Calculated properties

Formula; Symmetry; Case; Method; Remark; ΔE relative to Amm2 [meV/atom]
ordered PbS0.5Se0.5; R-3m, rhombohedral; -; rSCAN; doubtful: it includes the strain energy of another functional's geometry; -39.59
CsNbO3 (cesium niobate); P4mm, tetragonal; -; GGA-PBE; -; -60.41
rhombohedral barium titanate; R3m, rhombohedral; -; r²SCAN; doubtful: it includes the strain energy of another functional's geometry; -0.42
Sr2ZrTiO6; Amm2; started as Cm; MACE-MPA-0 (machine-learned potential); -; 0.00